| crystal | case | theory | remark | result |
|---|---|---|---|---|
| hydroxylated ZrO2(-111) in the monoclinic phase, with 4.5 bridging OH/nm² | tricarbonyl(trimethylenemethane)ruthenium adsorbed on a full inhibitor layer of 3-hexyne (bound by hexyne + H* → C6H11*; 3.0 per nm²), less one molecule per cell,, 1.33 nm² supercell, gas pressure 10 Pa | transition-state theory on rev-vdW-DF2//r2SCAN+rVV10 | not checked against measurements; the reference layer relaxed to a lower form; with estimated vibrations | log10 of the equilibrium fractional coverage of the molecular (non-dissociated) precursor state at 250 °C, ignoring its reactions -10.9 |
| clean TiN (100) facet | dicarbonyl(methylcyclopentadienyl)(nitrosyl)molybdenum adsorbed on a full inhibitor layer of acetylacetone (enol) (bound by Hacac → C5H7O2* + ½ H2; 3.4 per nm²), 1.78 nm² supercell, gas pressure 10 Pa | transition-state theory on rev-vdW-DF2//r2SCAN+rVV10 | not checked against measurements; its electronic state is in doubt; with estimated vibrations | log10 of the equilibrium fractional coverage of the molecular (non-dissociated) precursor state at 250 °C, ignoring its reactions -10.5 |
| (2×1) oxygen-covered W(110) surface (½ ML in threefold sites) | tetrakis(dimethylamido)hafnium adsorbed, 1.13 nm² supercell, gas pressure 10 Pa | transition-state theory on optB88-vdW//r2SCAN+rVV10 | not checked against measurements; the adsorbed molecule has a nearly broken bond | log10 of the equilibrium fractional coverage of the molecular (non-dissociated) precursor state at 250 °C, ignoring its reactions 0.0 |
| unpassivated, adsorbate-free p(2x2) Si0.5Ge0.5(100) with buckled surface dimers | methylsilane adsorbed, 1.22 nm² supercell, gas pressure 10 Pa | transition-state theory on HSE06-D3(BJ)//r2SCAN+rVV10 | not checked against measurements; one random arrangement of the alloy | log10 of the equilibrium fractional coverage of the molecular (non-dissociated) precursor state at 250 °C, ignoring its reactions -4.9 |
| clean Pt(111) | dicarbonyl(methylcyclopentadienyl)(nitrosyl)molybdenum adsorbed, 1.07 nm² supercell, gas pressure 10 Pa | transition-state theory on rev-vdW-DF2//r2SCAN+rVV10 | this method missed its lab check on desorption; its electronic state is in doubt | log10 of the equilibrium fractional coverage of the molecular (non-dissociated) precursor state at 250 °C, ignoring its reactions 0.0 |
| NH2/NH-terminated amorphous Si3N4 (4.3 NH2/nm², 4.3 NH/nm²) | (cyclopentadienyl)tris(dimethylamido)hafnium adsorbed on a full inhibitor layer of CF3COOH (bound by CF3COOH + NH2* → C2O2F3* + NH3; 3.4 per nm²), 1.16 nm² supercell, gas pressure 10 Pa | transition-state theory on r2SCAN+rVV10 | not checked against measurements; one patch of a glass that a learned potential made; the slab has a lower form; with estimated vibrations | log10 of the equilibrium fractional coverage of the molecular (non-dissociated) precursor state at 250 °C, ignoring its reactions -8.0 |
| Cu(100), with half a layer of Cl in fourfold hollows (c(2×2)) | butanethiol adsorbed, 1.01 nm² supercell, gas pressure 10 Pa | transition-state theory on optB88-vdW//r2SCAN+rVV10 | not checked against measurements | log10 of the equilibrium fractional coverage of the molecular (non-dissociated) precursor state at 250 °C, ignoring its reactions -7.9 |
| SiOCH, modeled as methylated amorphous SiO2 with 2.8 Si-CH3 and 1.4 OH per nm² | tricarbonyl(trimethylenemethane)ruthenium adsorbed on a full inhibitor layer of HCOOH (bound by HCOOH + OH* → CHO2* + H2O; 1.4 per nm²), 1.45 nm² supercell, gas pressure 10 Pa | transition-state theory on ωB97M-V//r2SCAN+rVV10 | not checked against measurements; one patch of a glass that a learned potential made; the slab may have a lower form; with estimated vibrations | log10 of the equilibrium fractional coverage of the molecular (non-dissociated) precursor state at 250 °C, ignoring its reactions -9.1 |
| unpassivated (010)-oriented NiSi (Pnma axes, with b the smallest lattice constant) | MoOCl4 adsorbed, 1.13 nm² supercell, gas pressure 10 Pa | transition-state theory on r2SCAN+rVV10 | not checked against measurements; the slab has a lower form | log10 of the equilibrium fractional coverage of the molecular (non-dissociated) precursor state at 250 °C, ignoring its reactions 0.0 |
| amorphous HfO2 surface with an OH density of 6.7 nm⁻² | MoO2Cl2 adsorbed, 1.19 nm² supercell, gas pressure 10 Pa | transition-state theory on optB88-vdW//r2SCAN+rVV10 | not checked against measurements; one patch of a glass that a learned potential made | log10 of the equilibrium fractional coverage of the molecular (non-dissociated) precursor state at 250 °C, ignoring its reactions 0.0 |
| bare Mo(110) | MoCl5 adsorbed on a full inhibitor layer of 3-hexyne (bound by hexyne → C6H9* + ½ H2; 3.3 per nm²), 1.54 nm² cell, gas at 10 Pa | transition-state theory on rev-vdW-DF2//r2SCAN+rVV10 | not checked against measurements; each molecule is taken to wait as the bound ion; the adsorbed precursor is ionized, so this holds only at about one per cell; with estimated vibrations | log10 of the equilibrium fractional coverage of the molecular (non-dissociated) precursor state at 400 °C, ignoring its reactions -4.2 |
| Cu2O(100) with 5.6 bridging OH per nm² (a model of copper's native oxide) | tetrakis(dimethylamido)molybdenum adsorbed, 1.43 nm² cell, gas at 10 Pa | transition-state theory on HSE06-D3(BJ)//r2SCAN+rVV10 | not checked against measurements | log10 of the equilibrium fractional coverage of the molecular (non-dissociated) precursor state at 250 °C, ignoring its reactions -2.7 |